Computed values

Compound & Symmetry & Theory & Elastic modulus c$_{44}$ [GPa] & Elastic modulus c$_{55}$ [GPa] & Elastic modulus c$_{66}$ [GPa] & Elastic modulus c$_{14}$ [GPa] & Elastic modulus c$_{15}$ [GPa] & Elastic modulus c$_{16}$ [GPa] \\
\hline
Sr$_{4}$Sn$_{4}$O$_{11}$ & P1 & DFT-r2SCAN & 77.7 & 69.7 & 49.2 & -1.7 & 9.4 & 21.5 \\